Calculated properties

At the r²SCAN level, the C-N pair (interstitial C and interstitial N) in Ru (P63/mmc) (96-site supercell, 2.57 Å apart, sharing 3 host neighbours, C beside 6 Ru, N beside 6 Ru) shows a change in relaxation volume upon pair formation of 0.1 Å3, a maximum displacement d_max of the host atoms of 0.19 Å, a QTAIM atomic charge q(C) of -0.81 e, a closest C-Ru contact of 1.97 Å, a QTAIM atomic charge q(N) of -1.05 e and a closest N-Ru contact of 1.92 Å. According to r²SCAN, the substitutional Mn-P pair (both on Cu sites) in Cu (#225) (108-site supercell, pair separation 4.41 Å, lattice-site separation 4.37 Å, 2 common host neighbors) has a change in relaxation volume upon pair formation of -0.1 Å3, a maximum displacement d_max of the host atoms of 0.04 Å, a QTAIM atomic charge q(Mn) of 0.72 e, a closest Mn-Cu contact of 2.55 Å, a displacement of Mn from the ideal lattice site of 0.01 Å and a QTAIM atomic charge q(P) of -0.57 e. According to r²SCAN, a pair of carbon and oxygen interstitials in Co (#225) (supercell of 108 sites, pair distance 3.70 Å, 1 shared host neighbour, C with 6 and O with 6 neighbouring Co) has a change in relaxation volume upon pair formation of 0.1 Å3, a maximum displacement d_max of the host atoms of 0.23 Å, a QTAIM atomic charge q(C) of -0.96 e, a closest C-Co contact of 1.82 Å, a QTAIM atomic charge q(O) of -1.16 e and a closest O-Co contact of 1.87 Å. According to r²SCAN, interstitial O paired with Ta substituting for Nb in Nb (#229) (108-site supercell, pair separation 3.69 Å, 2 common host neighbors, O coordinated by 6 Nb) has a change in relaxation volume upon pair formation of -0.1 Å3, a maximum displacement d_max of the host atoms of 0.40 Å, a QTAIM atomic charge q(Ta) of -0.12 e, a closest Ta-Nb contact of 2.85 Å, a displacement of Ta from the ideal lattice site of 0.04 Å and a QTAIM atomic charge q(O) of -1.38 e.